| Formula | Case | Functional | Remark | Rise of the departing fragment at 153.32 fs [Å] | Rise of the departing fragment at 189.13 fs [Å] | Rise of the departing fragment at 228.13 fs [Å] | Rise of the departing fragment at 272.27 fs [Å] |
|---|---|---|---|---|---|---|---|
| originally bare monoclinic HfO2(-111) on which O has been replaced by 2 F at 5.3 per nm² | recoil ejection of HfF4 from the surface, kick along the outward normal to the group HfF4 as a whole with ligands that it shared with its neighbours, which has 3 Hf-O, 1 Hf-F and 4 F-Hf bonds to the surface and whose Hf lies 1.86 Å below the highest atom, 1.31 nm² cell at 0 K, one trajectory after a recoil of 15.76 eV, the departing fragment being the kicked atoms with any ligands that hung on them, less any that have broken away | r²SCAN molecular dynamics | may be off, as the trajectory didn't conserve energy well | 3.51 | 4.03 | 4.52 | 5.03 |